r2SCAN+rVV10 gives a neutral tellurium vacancy in SnGaIn$_3$Sb$_2$Te [No. 8] a total magnetic moment change ΔM upon vacancy formation of 0.00 Bohr magnetons.
HSE06 with spin-orbit coupling predicts that BiSbTe3 [R3m] has a difference between the direct and fundamental band gaps (HSE06+SOC) of 0.07 eV and a HSE06 band gap reduction due to spin-orbit coupling of 0.58 eV.
r2SCAN+rVV10 predicts that hexagonal RuScSi (face: (2 0 1)) has a surface energy of the most stable (201) termination of 2.26 J/m2.
r2SCAN predicts that Bi7MoSi8O28 [P1] has a G of 46 GPa and an E-modulus of 119 GPa.
HSE06 gives Cu2HgGeS4 [Pc] a calculated E$_g$^dir of 1.36 eV, a calculated SOC-corrected band gap of 1.35 eV, a density of 5.41 g/cm^3 and a ΔE vs. competing phases of 9 meV atom⁻¹. Experimentally, Cu2HgGeS4 (high-temperature orthorhombic, Pmn21) has a band gap of 1.6 eV. Experimentally, Cu2HgGeS4 (tetragonal, low-temperature modification, I-42m) has a density of 5.5339 g/cm³ (X-ray density).
the study of adsorption in HSE06 (starting from r2SCAN's structures) predicts that a (211)-oriented BeCoTa$_4$ surface [No. 97] (remark: on one of two sides that nearly tie) has an adsorption energy E$_{ads}$ of O at the HSE06 level of -2.606 eV.
HSE06 predicts that Al$_{10}$Ge$_2$O$_{19}$ [No. 36] has a calculated E$_g$^dir of 4.21 eV and a calculated SOC-corrected band gap of 4.16 eV.
r2SCANh predicts that MnTi15S32 [R-3m] (remark: the magnetic order is undecided) has a maximum magnetic moment on an individual atom of 3.19 Bohr magnetons and a volume magnetization μ$_{0M}$ of 0.04 T.
r2SCAN+rVV10, against HSE06's band edges predicts that an antimony substitutional on tellurium in CdK$_6$Te$_4$ [No. 186] has a depth ΔE of the deepest defect level from the closer of E$_c$ and E$_v$ of 1.16 eV, a donor level below the CBM of 1.62 eV and a dopant acceptor ionisation energy from the valence-band edge of 1.22 eV.
r2SCAN gives Zr7SnO16 [P1] a formation energy of -3.47 eV atom⁻¹.
r2SCAN predicts that InHf$_4$N$_2$ [No. 63] has a net spin moment of 0.00 μB/atom.
r2SCANh predicts that silver(III) oxide [No. 43] has a calculated E$_{gap}$ of 1.54 eV.
HSEsol gives Zn$_8$TiSi$_7$Sb$_{16}$ [No. 82] a net spin moment of 0.00 μB/atom.
RPA, on RPBE's structures predicts that the (111) surface of Sc5ZrN6 [C2/m] has a CO adsorption energy E$_{ads}$ calculated within the random-phase approximation (RPA) of -1.11 eV.
HSE06 predicts that Y$_3$NTe$_3$ [No. 14] has a calculated E$_{gap}$ of 1.82 eV.
r2SCAN predicts that SnTh$_2$N$_2$ [No. 139] has a bulk modulus B of 62 GPa.
r2SCAN predicts that Ni$_3$MnSc$_2$ [No. 194] has a mean atomic volume of 14.2 Å3/atom.
r2SCAN gives MgCdSi2Sb4 [I-4] a mean atomic volume of 30.2 Å3/atom.
r2SCAN gives RuYKH$_6$ [No. 216] a G of 33 GPa and an E-modulus of 84 GPa.
r2SCAN predicts that a (001)-oriented Pd$_5$ScGe surface [No. 123] (remark: on (001), next to Pd) has a dissociation barrier of adsorbed H$_2$S (r2SCAN) of 0.22 eV and a TS energy for H$_2$S bond scission calculated with the r2SCAN meta-GGA of -0.122 eV.
r2SCAN gives MoZnSr$_2$O$_6$ [No. 14] a density of 5.78 g/cm^3, a ΔE vs. competing phases of 2 meV atom⁻¹ and a cohesion energy of 5.37 eV atom⁻¹.
r2SCAN predicts that wurtzite GaP [P63mc] has a density of 4.13 g/cm^3, a ΔE vs. competing phases of 9 meV atom⁻¹ and a cohesion energy of 3.63 eV atom⁻¹. In the lab, GaP (F-43m) shows a cohesive energy of 3.56 eV per atom. In the lab, GaP (zinc blende, F-43m) shows a density of 4.1 g/cm³ (direct measurement).
r2SCAN+rVV10 gives La4GeTe3 [Cmmm] a G of 32 GPa and an E-modulus of 81 GPa.
r2SCAN+rVV10 predicts that rhombohedral alite (tricalcium silicate) has a density of 3.12 g/cm^3, a ΔE vs. competing phases of 51 meV atom⁻¹ and a cohesion energy of 6.16 eV atom⁻¹. Measurements on it find a density of 3.02 g/cm³ (hatrurite, X-ray density).
r2SCAN predicts that Ga$_7$AuCa$_2$ [No. 99] has a mean atomic volume of 19.7 Å3/atom.
r2SCAN gives PtCa$_2$O$_4$ [No. 55] a formation energy of -2.21 eV atom⁻¹.
r2SCAN+rVV10 predicts that potassium pentachloronitrosylruthenate(II) [No. 62] has a G of 8 GPa and an E-modulus of 22 GPa.
r2SCAN predicts that Pd$_5$Ge$_2$ [No. 15] has a formation energy of -0.43 eV atom⁻¹.
r2SCAN+rVV10 predicts that the (120) surface of CdBeS2 [Pna21] has a specific surface energy of 0.64 J/m2.
r2SCAN gives a (110)-oriented Be$_3$Rh$_4$Ti surface [No. 123] a specific surface energy of 2.61 J/m2.
HSE06 gives NbTa$_{11}$Li$_{60}$O$_{60}$ [No. 12] a calculated E$_{gap}$ of 5.17 eV.
HSE06 gives ErBi3O6 [No. 148] (remark: 4f levels left out) a calculated E$_{gap}$ of 3.48 eV.